DFT results

According to r²SCAN, GaAg3 in Pm-3m has a unit-cell edge length a of 4.078 Å, a mass density of 9.628 g cm⁻³, a mean distance to the closest neighbouring atom of 2.884 Å and a mean bond length at the Ga site for 12-fold coordination of 2.884 Å.
According to PBEsol, BaPdCu5P2 in P4/mmm has a density of states within about 0.4 eV of the Fermi energy of 0.369 states/eV per atom.